Computed values

Ru5Rh, (100) film, about 12 Å thick ({10-11} on the underlying hexagonal axes); HISS; computed E_gap: 0.00 eV
Pt5RhTa6 (Immm, orthorhombic), (0 0 1) slab, 17.8-Å-thick slab; SCAN+rVV10; computed E_gap: 0.00 eV
NbNa3Se4 (I-43m, cubic), (0 0 1) slab, 11.0-Å-thick slab; DFT-HSE06; computed E_gap: 2.22 eV
Fe2Ga2S5 (P-3m1), sheet, 2 layers; DFT (LDA) (remark: not the ground state); computed E_gap: 0.00 eV
Bi2Sn2Ca (R-3m, rhombohedral), (10-11) slab, 3.9-Å-thick slab; DFT-PBEsol; computed E_gap: 0.00 eV
LaRhGa3 (I4mm), (100) surface, 4.3 Å film; HISS; computed E_gap: 0.00 eV
strontium iodide (SrI2) (Pbca, orthorhombic); DFT-HSE06; computed E_gap: 4.88 eV
La6SbTe3S2 (C2/m, monoclinic), (0 1 0) slab, 6.5-Å-thick slab; DFT-HSE06; computed E_gap: 0.00 eV
CuSbTe (Pnma, orthorhombic), (1 1 0) slab, 8.2-Å-thick slab; HSEsol; computed E_gap: 0.99 eV
HgMgS2 (Pna2_1, orthorhombic), (1 0 0) slab, 7.1-Å-thick slab; DFT-HSE06; computed E_gap: 2.83 eV
Sn2Sc6O, (0001)-oriented film, approximately 10 Å thick, indexed in the unit cell of the ordered structure; DFT-HSE06; computed E_gap: 0.00 eV
Sn3Nb2S6Se4 (Cm, monoclinic), two-dimensional (2D) nanosheet, 2-layer slab; DFT (LDA); computed E_gap: 0.00 eV
Mn2NbTa3 (P4/mmm, tetragonal), (1 0 1) slab, 11.7-Å-thick slab; DFT-HSE06; computed E_gap: 0.00 eV
YNiSiN (P4/nmm), (100) surface, 3.6 Å film; DFT-PBEsol; computed E_gap: 0.00 eV
NiCo2Fe2 (R3m, rhombohedral); OFR2; computed E_gap: 0.00 eV
Al4RhIr3 (I4/mmm, tetragonal), (1 0 0) slab, 10.6-Å-thick slab; DFT-r2SCAN; computed E_gap: 0.00 eV